{"formula": "TiNbWN3", "sg": "P-6", "xc": "TASK", "D(E) averaged from about 0.4 eV below to about 0.4 eV above E_F [states/eV per atom]": 0.059}
{"formula": "Ag3AsO4", "sg": "P-43n, cubic", "xc": "MN15-L", "D(E) averaged from about 0.4 eV below to about 0.4 eV above E_F [states/eV per atom]": 0.216}
{"formula": "C15 ThOs2", "xc": "HSE12", "D(E) averaged from about 0.4 eV below to about 0.4 eV above E_F [states/eV per atom]": 0.560}
{"formula": "YZr3Al8", "sg": "P3m1, trigonal", "case": "neutral Al vacancy (site 2 of 4), 36-atom simulation cell", "xc": "GGA-PBEsol", "D(E) averaged from about 0.4 eV below to about 0.4 eV above E_F [states/eV per atom]": 0.576}